Simulation summary

antipolar Pbca Hf0.5Zr0.5O2 (100) slab in vacuum (6 cation layers), indexed on a 10.0 × 5.2 × 5.1 Å cell, Hf and Zr in alternate planes, with 1 NH3 taken up on each face per 27 Å² cell by r²SCAN on r²SCAN+rVV10 geometries (remark: not checked against measurements; sensitive to the arrangement of H) -> magnitude of the vacuum-level offset between the two faces 0.02 eV